Crystal & Symmetry & Method & Density of states within about 0.2 eV of the Fermi level [states/eV per atom] \\
\hline
WMoSi$_{2}$C$_{4}$ & P3m1 & SCAN & 0.376 \\